Computed values

(101) surface of α-cristobalite SiO$_{2}$ with 4.9 Q³ silanols/nm², band of the wag of CH2 bonded to C and Si (mixed with the rock of CH3 bonded to C; one mode per cell) at the reacting site after the step O-H* + Si(nPr)Cl3 → O-Si(nPr)Cl2* + HCl, slab model with a cell area of 1.6 nm² by r2SCAN+rVV10 (remark: not checked against measurements; the product may have lower forms) → infrared intensity I$_{⊥}$ (per cell, field perpendicular to the surface plane) 3.8 km/mol